We ran a mean-field microkinetic model on r²SCAN+rVV10//rev-vdW-DF2 (worse than guessing on published processes) on the Ir(Me-amd)(CO)2/N2O process for thermal Ir ALD on Ir(111) (doses: 10 Pa for 2 s then 100 Pa for 10 s, with 5 s purges, Me-amd: N,N'-dimethylacetamidinate) (remark: this model missed its lab check; the model has no sink for the precursor's carbon, so any that stays limits growth; unlimited, CVD-like growth from an endless supply of gas, with solid C favoured) and found that its net GPC (Ir, 400 °C) is 38 atoms/nm².

When thermal atomic layer deposition of IrSi on the silicon-terminated (011) surface of IrSi (lattice parameters b < a < c) from Ir(Me-amd)(CO)2 followed by SiH3Cl (doses: 10 Pa for 2 s then 100 Pa for 10 s, with 5 s purges, Me-amd: N,N'-dimethylacetamidinate) is calculated with a mean-field microkinetic model on r²SCAN+rVV10//rev-vdW-DF2 (worse than guessing on published processes) (remark: this model missed its lab check; growth from the precursor alone may be false; the precursor already loosens a ligand as it lands; the model has no sink for the precursor's carbon, so any that stays limits growth; some by-products' volatility is assumed; unlimited, CVD-like growth from an endless supply of gas, off the film's composition, with solid C favoured), the net GPC (Ir, 400 °C) is 29 atoms/nm² and the net GPC (Si, 400 °C) is 48 atoms/nm².